Calculated properties

We ran DFT-LDA on CaI<sub>3</sub>Tl (space group P2<sub>1</sub>/m) and found that its formation energy is -1.51 eV/atom.

We ran GGA-PBEsol on P<sub>3</sub>SiTa<sub>2</sub> (space group P-4m2) and found that its D<sub>calc</sub> is 9.100 g/cc, its nearest-neighbor distance averaged over all atoms is 2.543 Å, its lattice constant a is 3.408 Å, its lattice constant c is 7.586 Å and its average distance from the Ta site to its 9 nearest neighbors is 2.612 Å.

In the lab, ZrO2 (P42/nmc) shows a thermal conductivity of 2.5 W/(m K) (tetragonal, ceramic, 293 K, Y2O3-stabilised (Y-TZP)) and a thermal conductivity of 2.3 W/(m K) (TZP ceramic). When t-zirconium dioxide is calculated with GGA-PBEsol, the lowest zone-centre optic mode frequency (negative when imaginary) is 117.5 cm^-1, the Tr(κ<sub>L</sub>)/3 at room temperature is 5.627 W/(m·K), the κ<sub>lat</sub> ⊥ c at room temperature is 6.290 W/(m·K), the phonon thermal conductivity along the c-axis at room temperature is 4.300 W/(m·K) and the lattice thermal conductivity (κ<sub>xx</sub> + κ<sub>yy</sub> + κ<sub>zz</sub>)/3 at room temperature with one isotope per element is 5.647 W/(m·K).

We ran GGA-PBEsol on Co<sub>4</sub>GdLaLu<sub>2</sub>Si<sub>4</sub> (space group Imm2) and found that its mean Gd–neighbor distance (18 nearest neighbors) is 3.339 Å.

We ran r2SCAN+D3(BJ)-ATM on C<sub>2</sub>Hf<sub>3</sub>O (space group P-3m1) and found that its density of states N(E) averaged over approximately E<sub>F</sub> ± 0.2 eV is 0.248 states/eV per atom.

When CaGa<sub>2</sub>Mg<sub>2</sub>N<sub>4</sub> (space group Cm) is calculated with r2SCAN+SOC, the theoretical band gap E<sub>g</sub> is 2.18 eV.

We ran PET-OMat-S (machine-learned potential) on InS (indium monosulfide) (space group Pnnm) (biaxially strained by +1% in the (100) plane) and found that its strain energy E<sub>s</sub> is 0.773 meV/atom and its mean in-plane normal stress in the tension-positive convention is 0.432 GPa.

When Sc₂O₂BrI (space group #99) is calculated with MS1 (remark: doubtful: it includes the strain energy of another functional's geometry), the formation energy is -2.77 eV/atom.

Measurements on CuGaSe2 (I-42d) find a band gap of 1.67 eV (chalcopyrite). When chalcopyrite CuGaSe2 (space group I-42d) is calculated with HISS, the theoretical band gap E<sub>g</sub> is 1.97 eV.

When AlC<sub>2</sub>CsO<sub>6</sub> (space group R-3) is calculated with SevenNet-0 (machine-learned potential), the G<sub>H</sub> is 26.45 GPa, the Hill-averaged Young's modulus is 66.67 GPa, the elastic constant C<sub>11</sub> is 136.8 GPa, the elastic constant C<sub>12</sub> is 20.47 GPa, the elastic constant C<sub>13</sub> is 23.75 GPa and the elastic constant C<sub>33</sub> is 50.16 GPa.

We ran HSE on CN<sub>4</sub>Ta<sub>2</sub>V<sub>3</sub> (space group P3m1) and found that its volume is 9.5 Å³ per atom.

We ran HSE06+D3(BJ) on BiSbSe<sub>2</sub>Te (space group Cm) and found that its m<sub>e</sub>* is 0.42 m_0.